With r²SCAN+rVV10, we obtain for the band of the scissor of CH2 bonded to C and Mo (one mode per cell) at the reacting site after the step O-MoCl4* + AlEt3 → O-MoEtCl3* + AlEt2Cl (earlier: MoCl5 binds at O-H and loses Cl as HCl) on hydroxylated α-cristobalite SiO2(101) (single silanols, 4.9 OH/nm²) (computational cell 1.6 nm² in area) (remark: not checked against measurements; the product may have lower forms) an infrared intensity I_⊥ (per cell, field perpendicular to the surface plane) of 4.4 km/mol.